Simulation summary

Compound, System, Functional, Remark, QCC C_Q for Zn-67 [MHz]
"amorphous multicomponent oxide with In, Ga and Zn cations in a mole ratio of 2:1:3", "Zn atom (bonded to 4 O; 3.36 Å from the defect) at interstitial H (charge -1; as H on metal; nearest metals In at 1.7 Å, Ga at 2.6 Å, Zn at 2.7 Å, Ga at 2.8 Å and Zn at 3.1 Å)", HSE06 on r2SCAN geometries, "such values missed their lab check; a learned potential made the glass; usually not the lowest form at this charge; includes a lasting rearrangement of the glass; the sign means little, as η is near 1", -22.4